- KFeAgF<sub>6</sub>(100) surface (C2), film thickness 8.8 Å: r2SCAN electron affinity 7.10 eV
- Ca<sub>3</sub>N<sub>2</sub> (calcium nitride) (P-3m1), (11-20) surface plane, film thickness 5.8 Å: HSE06 electron affinity 2.15 eV
- AgCl (silver(I) chloride) (P4<sub>2</sub>/mnm), (100) surface plane, film thickness 10.6 Å: PBEsol+D3(BJ) electron affinity 4.84 eV [measured: AgCl (Fm-3m): electron affinity 3 eV]
- Al<sub>2</sub>Te<sub>5</sub> (C2/m), sheet, 2-layer-thick film: r2SCAN+D3(BJ) electron affinity 3.65 eV
- Cu<sub>2</sub>HgGeS<sub>3</sub>Se(010) surface (Cm), film thickness 3.9 Å: HSE06 electron affinity 4.19 eV
- Ba2Cu2O3 (C2/m), (100) surface, 19.4 Å film: HSE06 electron affinity 1.17 eV
- WMoS<sub>4</sub> (Cm), sheet, 2-layer-thick film: r2SCAN+D3(BJ) (remark: doubtful) electron affinity 4.24 eV
- Si<sub>2</sub>Se (Cmcm), sheet, 2-layer-thick film: mTASK electron affinity 4.05 eV
- Bi2Sb2S3Te3 (P2/m), sheet, 2 layers: HSE06+D3 electron affinity 4.78 eV
- PbS2 (Pnnm), (010) surface, 10.5 Å film: mTASK electron affinity 2.39 eV
- Li<sub>2</sub>CeN<sub>2</sub>(10-11) surface (P-3m1), film thickness 8.0 Å: HSE06 electron affinity 1.21 eV
- Cu<sub>2</sub>SiO<sub>3</sub>(110) surface (Cmc2<sub>1</sub>), film thickness 14.0 Å: LAK electron affinity 4.61 eV